DFT results

Compound; Symmetry; System; Theory; Remark; Result
hexagonal Ti4AlC2Se; No. 187; -; HSE12; -; DOS near E_F (about ±0.2 eV) 0.153 states/eV per atom
monoclinic Cu2Ga2STe3; No. 5; -; DFT (PBEsol); -; average volume per atom 24.4 Å^3/atom
orthorhombic LaAgSi2; No. 63; -; DFT (PBEsol); without LO-TO splitting; highest optical phonon frequency at Γ 436 cm⁻¹
Fe6SnGe; P4/mmm; on the lattice of Fe6GaGe; r2SCAN meta-GGA; -; magnetic moment 1.88 μB/atom
orthorhombic Mg3HfTi2Ir3Al3; No. 44; -; DSH; -; theoretical band gap 1.35 eV
tetragonal Ba2MgS2Br2; No. 139; ε_biax = +1% in the (100) plane; r2SCAN meta-GGA; -; "unit cell dimension c 16.88 Å; volumetric mass density 4.155 g/cc; ⟨d_NN⟩ 2.839 Å; shortest Mg–neighbor distance in the first coordination shell 2.469 Å; d_max from Mg to its first coordination shell 2.508 Å; out-of-plane strain ε_⊥ for the (100) orientation -0.593 %"
trigonal CdBeSSe; No. 156; -; r2SCAN meta-GGA; -; CBM effective mass 0.24 m0
Si7C; I-42m; -; r2SCAN0; -; theoretical band gap 1.73 eV